hybrid DFT (HSE06) run on SrLaRu2Ge2 (space group P4mm), neutral Ru-on-La antisite, 24-atom cell finished: DOS within ~0.4 eV of EF = 0.515 states/eV per atom
DFT-PBEsol run on CuAu-type BiLi(110) surface, 11.8 Å film (remark: doubtful) finished: surface energy σ = 0.43 J/m^2